Calculated properties

| Crystal | Symmetry | Case | Functional | Remark | Result | observed |
|---|---|---|---|---|---|---|
| CaLaCrTiO6 | Pc | - | r²SCAN | - | net magnetic moment 0.00 μB/atom | - |
| HfZr2N3 | P-3m1 | - | r²SCAN with the coupling to phonons | - | Sommerfeld coefficient γ in r2SCAN 8.30 mJ/(mol K²) | - |
| hexagonal Bi2Ge2Te5 | P-3m1 | - | r²SCAN+D4 | - | bulk modulus 31 GPa | - |
| YGa3 | P63/mmc | - | r²SCAN | - | highest vibration at Γ, without the longitudinal shift 216 cm⁻¹; lowest optical vibration 94 cm⁻¹; frequency of Y in step with its own copies 142.2 cm⁻¹ | - |
| TbFe2Al10 | Cmcm | - | r²SCAN+DMFT at 600 K with a fixed double counting | with mostly assumed scattering | paramagnet's electronic thermal conductivity at 600 K by DMFT 11.3 W/(m K) | - |
| ZrTa2N4 | C2/m | - | r²SCAN | - | bulk modulus 243 GPa | - |
| ThOs2Al2B | P4/mmm | - | r²SCAN | - | net magnetic moment 0.00 μB/atom | - |
| Si2Te | Cmcm | - | HSE06, intrinsic part, bands filled at 300 K | - | spin Hall conductivity in HSE06 -2 ħ/e S/cm; spin Hall conductivity in HSE06 with the spin along its own flow 2 ħ/e S/cm | - |
| Hf2AlN MAX phase | P6_3/mmc | - | Boltzmann equation in r²SCAN | without scattering by electrons; metallic, and in good metals electrons carry most of the heat; the lattice part leaves out scattering by electrons, so may be too high | electronic thermal conductivity by Wiedemann Franz at 300 K (r2SCAN) 40.00 W/(m K); ratio of the best direction's lattice thermal conductivity to the worst's at 300 K by the Boltzmann equation in r2SCAN 1.73; lattice thermal conductivity in its worst direction at 300 K by the Boltzmann equation in r2SCAN 16.17 W/(m K); mean lattice thermal conductivity in r2SCAN at 300 K 24.09 W/(m K) | - |
| Sr3ThSe7 | Imm2 | - | r²SCAN+rVV10 | - | shear modulus 23 GPa; Young's modulus 60 GPa | - |
| B2 FeCo | Pm-3m | j: 0.3, double counting: fixed, bands: r2scan, kelvin: 600, wavelength: 5000 | r²SCAN+DMFT at 600 K with J = 0.3 eV and a fixed double counting | - | paramagnet's gap in DMFT's optics 0.0 eV; reflectance at 5000 nm by DMFT 93 %; absorption coefficient at 5000 nm by DMFT 51.7 per μm; weight of the conductivity under 0.5 eV by DMFT, as a share of the bands' 81 %; solar absorptance of a metal's flat surface by DMFT 26 %; daylight transmittance of a metal's 10 nm film by DMFT 17 % | FeCo (phase not stated): band gap 0 eV (metallic, no gap) |
| Sr2CuTeO6 (strontium copper tellurate) | I4/m | - | Boltzmann equation in r²SCAN+U | without scattering by spins | ratio of the best direction's lattice thermal conductivity to the worst's at 300 K by the Boltzmann equation in r2SCAN+U 1.27; lattice thermal conductivity in its worst direction at 300 K by the Boltzmann equation in r2SCAN+U 2.44 W/(m K); mean lattice thermal conductivity in r2SCAN+U at 300 K 2.88 W/(m K) | - |
| Ni7Cu5 | Pmm2 | (021) surface | r²SCAN | - | surface energy 1.99 J/m2 | - |
| CuAlSeS | Cc | temperature: 600, bands: hse06, carriers: holes, doping: 19 | strained cells' stresses (r²SCAN) | - | longitudinal modulus, as AMSET was given it 127 GPa | - |
| Zr3SnO8 | P-43m | - | HSE | - | volume 11.1 Å³/atom | - |
| Sr4BiAsO | I4mm | - | DD-r²SCANH with spin-orbit coupling | - | excess of the least direct gap over the band gap by DD-r2SCANH 0.04 eV | - |
| Ga4SnO7 | Pmn2_1 | - | r²SCAN | - | volume 14.6 Å³/atom | - |
| (110)-oriented YPd2Ge surface | Pnma | - | r²SCAN | - | surface energy 1.28 J/m2 | - |
| Cd4ZnO5 | Cmc2_1 | temperature: 300 | r²SCAN | - | lattice thermal conductivity in its best direction at 300 K by the Boltzmann equation in r2SCAN 7.08 W/(m K); mean lattice thermal conductivity with one isotope of each element at 300 K by the Boltzmann equation in r2SCAN 5.16 W/(m K); share of the heat-carrying phonons' scattering that is by four-phonon collisions at 300 K by the Boltzmann equation in r2SCAN 15.4 %; free path beyond which half of the heat is carried at 300 K by the Boltzmann equation in r2SCAN 15.3 nm; lattice thermal conductivity along a at 300 K by the Boltzmann equation in r2SCAN 3.59 W/(m K); lattice thermal conductivity along b at 300 K by the Boltzmann equation in r2SCAN 4.51 W/(m K) | - |
| AgGa2AsSe2 | I-4m2 | - | r²SCAN+rVV10 | - | density 5.57 g/cm³; energy above competing phases 24 meV/atom; cohesive energy 3.42 eV/atom | - |
| AuInTe2 | Ibam | - | r²SCAN+rVV10 | - | exfoliation energy 21.3 meV/Å² | - |
| CaTiF6 (calcium hexafluorotitanate) | Fm-3m | - | full matrix elements in PBEsol, on HSE06's bands | - | hole mobility from full matrix elements 0.6 cm²/(V s) | - |
| Bi3W2SbO12 | P1 | - | r²SCAN+rVV10 | - | volume 13.4 Å³/atom | - |
| HoCrO3 | Pnma | temperature: 300 | HSE | without scattering by spins | lattice thermal conductivity in its best direction at 300 K by the Boltzmann equation in HSE06 9.62 W/(m K); mean lattice thermal conductivity with one isotope of each element at 300 K by the Boltzmann equation in HSE06 9.11 W/(m K); lattice thermal conductivity along a at 300 K by the Boltzmann equation in HSE06 9.62 W/(m K); lattice thermal conductivity along b at 300 K by the Boltzmann equation in HSE06 8.62 W/(m K); lattice thermal conductivity along c at 300 K by the Boltzmann equation in HSE06 9.00 W/(m K) | - |